We ran GGA-PBEsol on boron at a Σ5 (001) twist grain boundary in face-centered cubic iridium (solute coverage 1.35 atoms/nm²) (remark: the same calculation in r2SCAN missed its lab check) and found that its minimum segregation energy over all sites, relative to the most stable bulk Ir site (negative if bound) is -1.49 eV.